C interstitial migration in WSi₂ (tungsten disilicide) [I4/mmm, tetragonal] (in the fastest direction, within the (001) plane, under 1 bar each of CH4 and H2, as if the solution stayed dilute and no compound formed) was studied in r²SCAN + harmonic transition-state theory (remark: not checked against measurements), where its log10 of the permeability in atoms/(m s) (100 °C) equals -60.3, its log10 of the permeability in atoms/(m s) (400 °C) equals -21.1 and its log10 of the permeability in atoms/(m s) (800 °C) equals -2.6. Within r²SCAN+rVV10 + harmonic transition-state theory on rescaled r²SCAN geometries and vibrations, He interstitial migration in WN (tungsten mononitride) [Pm3̄m, cubic] (under 1 bar of He, as if the solution stayed dilute and no compound formed) (remark: not checked against measurements; one saddle of the network is mostly a move of host atoms, with an assumed prefactor; a lower path may have been missed) is found to have a log10 of the permeability in atoms/(m s) (100 °C) of -76.5, a log10 of the permeability in atoms/(m s) (400 °C) of -35.2 and a log10 of the permeability in atoms/(m s) (800 °C) of -16.1. Within r²SCAN+rVV10 + harmonic transition-state theory on rescaled r²SCAN geometries and vibrations, O interstitial migration in MoSi₂ (molybdenum disilicide) [I4/mmm, tetragonal] (in the fastest direction, within the (001) plane, under 1 bar each of H2O and H2, as if the solution stayed dilute and no compound formed) (remark: not checked against measurements) is found to have a log10 of the permeability in atoms/(m s) (100 °C) of -37.1, a log10 of the permeability in atoms/(m s) (400 °C) of -11.2 and a log10 of the permeability in atoms/(m s) (800 °C) of 0.9. N interstitial migration in TiRu [Pm3̄m, cubic] (under 1 bar each of NH3 and H2, as if the solution stayed dilute and no compound formed) was studied in r²SCAN+rVV10 + harmonic transition-state theory on rescaled r²SCAN geometries and vibrations (remark: not checked against measurements; beyond the dilute limit, so only a formal value), where its log10 of the permeability in atoms/(m s) (400 °C) equals 5.8 and its log10 of the permeability in atoms/(m s) (800 °C) equals 12.8.